## the reaction MoF6* → MoF5* + F* on Mo(321) precovered with 10.8 F per nm², 1.11 nm² cell
optB88-vdW//rev-vdW-DF2 results
remark: the same calculation in rev-vdW-DF2 missed its lab check on clean surfaces' barriers; it may split as it lands
barrier height from the adsorbed reactant to the transition state: 0.22 eV

## the reaction H2O2* → OOH* + H* on Ir(111) precovered with 1.9 (Cp) per nm², 1.61 nm² cell
optB88-vdW//rev-vdW-DF2 results
remark: the same calculation in rev-vdW-DF2 missed its lab check on clean surfaces' barriers; the layer has a lower arrangement that the search missed
barrier height from the adsorbed reactant to the transition state: 0.40 eV

## reaction NiCp(NO)* → Ni(Cp)* + NO* on Al/Ni-terminated NiAl(110) precovered with 10.7 H per nm², surface cell area 0.94 nm²
rev-vdW-DF2 results
remark: this method missed its lab check on clean surfaces' barriers; the layer rearranges into a higher form than its reference, and a lower one may exist; the barrier may be too high, as the path starts above the reactants' lowest state
barrier height from the adsorbed reactant to the transition state: 0.95 eV

## reaction HCl* → Cl* + H* on Al/Cu-terminated θ-CuAl2(101)
RPBE//rev-vdW-DF2 results
barrier height from the adsorbed reactant to the transition state: 0.17 eV
apparent activation energy relative to the gas-phase reactant: 0.19 eV

## reaction Al(EtCp)Cl* → AlCl* + (EtCp)* on Al/Ru-terminated RuAl(110)
RPBE//rev-vdW-DF2 results
remark: an adsorbate's ring lies on the surface, and has nearly left its metal
barrier height from the adsorbed reactant to the transition state: 0.09 eV

## dissociation of adsorbed SiCl4 into SiCl3* and Cl* on Si-terminated TaSi2(10-12) bearing 3.9 N(CH3)2 per nm², surface cell area 1.53 nm²
RPBE//rev-vdW-DF2 results
remark: the barrier may be too low, as DFT didn't follow the whole path; the reactant is unbound in this method, so this means little
barrier height from the adsorbed reactant to the transition state: 1.85 eV

## CH4* → CH3* + H* on Al-terminated Al3Ta(110) with 8.6 CH3 nm⁻² preadsorbed, surface cell area 1.4 nm²
r2SCAN+rVV10//rev-vdW-DF2 results
remark: the same calculation in rev-vdW-DF2 missed its lab check on clean surfaces' barriers; the layer has a lower arrangement that the search missed; the layer rearranges into a higher form than its reference, and a lower one may exist
barrier height from the adsorbed reactant to the transition state: 2.43 eV
apparent activation energy relative to the gas-phase reactant: 2.29 eV
change in apparent activation energy relative to the clean surface, both measured from the gas phase: 0.68 eV

## dissociation of adsorbed SiH4 into SiH3* and H* on Si-terminated NiSi2(111) bearing 5.2 CH2CHCH2 per nm², surface cell area 1.15 nm²
optB88-vdW//rev-vdW-DF2 results
remark: the same calculation in rev-vdW-DF2 missed its lab check on clean surfaces' barriers; the surface itself rearranges; the layer has a lower arrangement that the search missed; the search may have missed a lower arrangement of the layer
barrier height from the adsorbed reactant to the transition state: 1.51 eV
reverse barrier referenced to the products adsorbed separately: 1.97 eV

## reaction SiH3CH3* → CH3* + SiH3* on Si-terminated IrSi(011) (axes b < a < c) precovered with 7.6 Si per nm², surface cell area 1.57 nm²
RPBE//rev-vdW-DF2 results
remark: the surface itself rearranges; the reactant is unbound in this method, so this means little
barrier height from the adsorbed reactant to the transition state: 1.64 eV

## elementary step HCOOH* → HCO* + OH* on the Ru(0001) surface precovered by cyclohexa-1,3-diene (1.3 per nm²), 1.59 nm² cell, chd: 1,3-cyclohexadiene
rev-vdW-DF2 results
remark: this method missed its lab check on clean surfaces' barriers; the search may have missed a lower arrangement of the layer
barrier height from the adsorbed reactant to the transition state: 0.16 eV

## surface reaction RhCl(CO)2(ads) → Rh(CO)2(ads) + Cl(ads) on Al/Rh-terminated RhAl(110) initially covered with C2H5 at 4.0 per nm², surface cell area 1.01 nm²
optB88-vdW//rev-vdW-DF2 results
remark: the same calculation in rev-vdW-DF2 missed its lab check on clean surfaces' barriers
barrier height from the adsorbed reactant to the transition state: 0.04 eV
apparent activation energy relative to the gas-phase reactant: -2.97 eV

## reaction [CH3][N]1[SiH2]2[N]([CH3])[C]12[CH3]* → cyclo[C(CH3)N(CH3)SiH2N(CH3)]* on Ni/Si-terminated NiSi(010) (axes b < a < c)
r2SCAN+rVV10//rev-vdW-DF2 results
remark: the same calculation in rev-vdW-DF2 missed its lab check; a bond is so stretched that an adsorbate may be little more than its pieces; further bonds break past the saddle
barrier height from the adsorbed reactant to the transition state: 0.48 eV

## reaction Rh(acac)(cod)* → Rh(cyclo[CH2CH2CHCHCH2CHCHCH])(acac)* + H* on Rh(111) precovered with 7.6 O per nm², 1.57 nm² cell, acac: acetylacetonate, cod: 1,5-cyclooctadiene
rev-vdW-DF2 results
remark: this method missed its lab check on clean surfaces' barriers; the layer rearranges into a higher form than its reference, and a lower one may exist; the layer has a lower arrangement that the search missed; the search may have missed a lower arrangement of the layer
barrier height from the adsorbed reactant to the transition state: 1.68 eV

## dissociation of adsorbed SiH3N(CH3)2 into adsorbed SiH2N(CH3)2 and adsorbed H on Si-terminated MnP-type RhSi(011) (axes b < a < c) precovered with 12.6 Si atoms/nm², surface cell area 1.58 nm²
optB88-vdW//rev-vdW-DF2 results
remark: the same calculation in rev-vdW-DF2 missed its lab check on clean surfaces' barriers; the search may have missed a lower arrangement of the layer
barrier height from the adsorbed reactant to the transition state: 0.45 eV
apparent activation energy relative to the gas-phase reactant: -0.42 eV

## the reaction Co(CH2CHCH2)(CO)3* → Co(CO)3* + CH2CHCH2* on Co/Si-terminated CoSi(100) precovered with 6.4 Cl per nm², 1.56 nm² cell
r2SCAN+rVV10//rev-vdW-DF2 results
remark: the same calculation in rev-vdW-DF2 missed its lab check on clean surfaces' barriers; the surface itself rearranges; the energy of spin polarization is rev-vdW-DF2's; the layer rearranges into a higher form than its reference, and a lower one may exist; only an estimate, as no saddle converged; the slab's lower magnetic state isn't used
barrier height from the adsorbed reactant to the transition state: 1.89 eV
apparent activation energy relative to the gas-phase reactant: 1.01 eV
change in apparent activation energy relative to the clean surface, both measured from the gas phase: 2.01 eV

## CHCHCHC* → CCHCHC* + H* on the Mo/Si-terminated (110) surface of tetragonal MoSi2
r2SCAN+rVV10//rev-vdW-DF2 results
remark: the same calculation in rev-vdW-DF2 missed its lab check
barrier height from the adsorbed reactant to the transition state: 0.81 eV